transition-state theory on optB88-vdW//r2SCAN+rVV10 gives the reaction Ru(chd)(CO)3 → Ru(chd)(CO)3* (between the inhibitors; Ru(chd)(CO)3 = tricarbonyl(1,3-cyclohexadiene)ruthenium) at a full inhibitor layer of bis(dimethylamino)dimethylsilane (bound by SiMe2(NMe2)2 → SiC6H17N2* + ½ H2; 1.9 per nm²) on Ru(0001) (clean surface) (1.57 nm² supercell, gas pressure 10 Pa) (remark: not checked against measurements; from a constrained structure, not a true saddle; the inhibitors move aside, over an unknown barrier; the top may be a constrained point on the way into the layer; with estimated vibrations) a log10 of the rate constant of the reaction from the adsorbed state in s⁻¹ (250 °C) of 3.1.